| Compound | Symmetry | Case | Method | Remark | Result |
|---|---|---|---|---|---|
| Mg3NiO4 | Pm-3m | - | r²SCANh | - | calculated electronic band gap 4.52 eV |
| Sr2Sn | Pnma | - | r2SCAN meta-GGA | - | ΔEf -0.75 eV atom⁻¹ |
| Cs4AsH | C2/c | - | HSE06 hybrid DFT | - | atomic volume 46.8 Å³ per atom |
| CoAuSe4 | P2/m | - | r2SCAN meta-GGA | - | atomic volume 20.9 Å³ per atom |
| ZrNi4Sn | F-43m | - | r2SCAN meta-GGA | - | theoretical density 9.11 g/cm^3; signed distance to the hull of all other phases (positive above) 29 meV per atom; cohesive energy Ec 4.95 eV atom⁻¹; D(EF) 0.83 per eV per atom |
| SrMg(CO3)2 | R-3 | - | r2SCAN meta-GGA | - | calculated electronic band gap 5.73 eV |
| LiCo5S8 | F-43m | - | r2SCAN meta-GGA | - | calculated electronic band gap 0.00 eV |
| RaMn2Sb2 | P-3m1 | - | r2SCAN meta-GGA | - | magnetic moment per atom 0.00 μB per atom |
| LiGeF5 | C2/c | - | r2SCAN meta-GGA | - | theoretical density 3.39 g/cm^3; signed distance to the hull of all other phases (positive above) -6 meV per atom; cohesive energy Ec 4.23 eV atom⁻¹ |
| Fe3Al2Ge | P-3m1 | (0001) slab | r2SCAN meta-GGA | - | surface energy σ 1.57 J/m2 |
| BaHo2Te4 | Pnma | - | HSE06 hybrid DFT | 4f levels left out | calculated smallest direct band-gap energy Eg,dir 1.34 eV; calculated fundamental gap including spin–orbit effects 1.11 eV |
| In2SnO5 | Pnnm | - | r2SCAN meta-GGA | - | magnetic moment per atom 0.00 μB per atom |
| MnPd3O8 | P2/m | temperature: 1200 | PET-OMat corrected by r²SCAN | - | magnitude of the mean linear thermal expansion coefficient from 300 to 1200 K 12.1 ×10⁻⁶ K⁻¹ |
| Gd3Cu3Sb4 | I-43d | - | r2SCAN meta-GGA | the magnetic order is undecided | largest atomic magnetic moment 7.06 Bohr magnetons; μ_0M_s 0.37 T; min(E_non-FM) − EFM -7 meV per magnetic atom |
| Fe3Ni2 | P4/mmm | - | r²SCAN+DMFT at 600 K with a fixed double counting, paramagnetic | - | PM-state E_gap (DMFT) 0.0 eV; largest unscreened (instantaneous) local moment along one axis within DMFT 2.46 Bohr magnetons; DMFT persistent local moment 2.00 Bohr magnetons |
| CdZnTe2 | I-42d | - | derived from r²SCAN+rVV10 and from the RPA on formation and cohesion (on r²SCAN's orbitals) | - | RPA heat of formation per unit volume 2.95 kJ/cm³ |
| GaAlO2 | R-3m | - | r2SCAN meta-GGA | - | ΔEf -2.41 eV atom⁻¹ |
| SnSb2Te3 | P-3m1 | - | r²SCAN+rVV10 | - | theoretical density 6.47 g/cm^3; signed distance to the hull of all other phases (positive above) 23 meV per atom; cohesive energy Ec 2.91 eV atom⁻¹; D(EF) 0.50 per eV per atom |
| Na2Al2TeS3 | Fmm2 | - | derived from r²SCAN and from the RPA on the volume (on PBEsol's orbitals) | - | RPA-induced shrinkage 1.8 % |
| Cu2BeSnS4 | I-42m | - | r2SCAN meta-GGA | - | atomic volume 18.3 Å³ per atom |
| CaRhIn2 | Pnma | - | r2SCAN meta-GGA | - | ΔEf -0.63 eV atom⁻¹ |
| cadmium cyanamide (CdCN2) | R-3m | - | HSE06 hybrid DFT | - | calculated smallest direct band-gap energy Eg,dir 3.70 eV |
| manganese monogermanide (MnGe) | P6_3/mmc | - | r2SCAN meta-GGA | - | atomic volume 16.3 Å³ per atom |
| TbFe2Al | P-3m1 | (01-11) surface | r2SCAN meta-GGA | - | surface energy σ 1.57 J/m2 |
| strontium orthoborate (Sr3(BO3)2) | R-3c | - | diffusion Monte Carlo on cohesion (with LDA's fixed nodes, against r²SCAN) | - | DMC correction to the cohesive energy -0.05 eV atom⁻¹ |
| Cr2(PO4)(P2O7) | Cc | (1 0 0) slab | r2SCAN meta-GGA | - | surface energy σ 0.36 J/m2 |
| CoSn | P2_13 | (1 0 0) slab | r2SCAN meta-GGA | - | vacuum work function 4.29 eV |
| scheelite zirconium germanate | - | - | r2SCAN meta-GGA | - | theoretical density 6.02 g/cm^3; signed distance to the hull of all other phases (positive above) -15 meV per atom; cohesive energy Ec 6.29 eV atom⁻¹ |
| Ti4Sn | P2_1/m | (1 0 2) slab | r2SCAN meta-GGA | - | surface energy σ 1.78 J/m2 |
| ScAlTe3 | Ama2 | - | r²SCAN+rVV10 | - | theoretical density 4.52 g/cm^3; signed distance to the hull of all other phases (positive above) 18 meV per atom; cohesive energy Ec 4.06 eV atom⁻¹ |
| Cu3TaTe4 | P-43m | - | r²SCAN+rVV10 | - | magnetic moment per atom 0.00 μB per atom |
| YIn3S6 | R3 | - | r2SCAN meta-GGA | - | K0 80 GPa |